DFT results

Calculations on WFeCs4O8 (space group P2_1/m) with r²SCAN, contact part yield a contact contribution to the magnetic hyperfine field at the Fe site of 7.0 T.